GaScZnO₄ (R3m, no. 160) by r2SCAN → B0 185 GPa
CdCsP (P4/nmm, no. 129) by HSE06 → calculated lowest direct bandgap 1.14 eV, calculated SOC-corrected band gap 1.06 eV
Cu(IO3)2 (P21) by r²SCAN+U → V/N 14.7 Å^3/atom
pyrochlore Ta₂Cd₂O₇ by evGW0 from r²SCAN → smallest direct gap from eigenvalue self-consistent GW0 4.41 eV
W₂SmTlO₈ (C2/m, no. 12) by HSE06 (remark: 4f levels left out) → calculated lowest direct bandgap 3.80 eV
hexagonal Y₂O₂S (P-3m1, no. 164), (0001) slab by r2SCAN → γ_surf 1.07 J/m^2
V4SiC2 (P63/mmc) by r2SCAN → V/N 11.1 Å^3/atom
LiAlCl4 (P21/c) by r2SCAN → mass per unit volume 1.97 g/cm3, energy relative to competing phases -27 meV atom⁻¹, crystal binding energy relative to isolated atoms 3.63 eV per atom
LiZrCu4 (F-43m) by r2SCAN → calculated band gap 0.00 eV
Ga₂Pt₂Mg (P-3m1, no. 164) by r2SCAN → V/N 16.9 Å^3/atom
HfBaN₂ (P4/nmm, no. 129) by r2SCAN → shear modulus G 45 GPa, Young modulus 119 GPa
PtCuBiS₃ (P2₁2₁2₁, no. 19), (0 0 1) slab by r²SCAN+rVV10 → ionisation energy 5.18 eV
Bi3SbTe6 (P21/m), (20-3) surface by r²SCAN+rVV10 (remark: may be polar) → γ_surf 0.26 J/m^2
RhPdO₂ delafossite, helium in an interstitial position (Heᵢ) by r2SCAN → M_tot(host cell + one He atom) − M_tot(host cell) 0.00 μB
AlHo₂Si₂ (Immm, no. 71), (1 1 0) slab by r2SCAN → E_vac − EF 4.37 eV
Y2Co2Ga (Immm), no spin by r2SCAN → V/N 18.1 Å^3/atom